Calculated properties

When an O vacancy with 2 La in place of 2 Hf beside it near the interface of amorphous HfO2 on monolayer MoS2 (1.1 Å into the amorphous HfO2 from interface 1) is calculated with HISS (remark: one site in one model; shallow levels aren't counted; a nearby site is lower; a lower state of another sort isn't counted), the ground-state charge for an electron chemical potential at the VBM of monolayer MoS2 is 2 e and the equilibrium charge state (E_F at the 1L-MoS2 CBM) is 0.00 e.